r2SCAN with half a core hole predicts that an O atom (of a hydroxyl; neighbours Zn at 2.11 Å (which has 4 O), In at 2.24 Å (5 O), Zn at 2.25 Å (4 O); H at 0.975 Å; 0.98 Å from the defect) at interstitial H (charge +1; as a hydroxyl; nearest metals Zn at 2.4 Å, Zn at 2.4 Å, Ga at 2.7 Å, In at 2.9 Å and Zn at 3.4 Å) in InGaZnO4 (amorphous, low density, 4.75 g/cm³) (remark: such values missed their lab check; a learned potential made the glass) has an O K-edge XANES onset shift (same atom, with defect minus without) of 2.06 eV and an O K-edge XAS centroid shift vs. the same atom in the defect-free structure of 1.00 eV.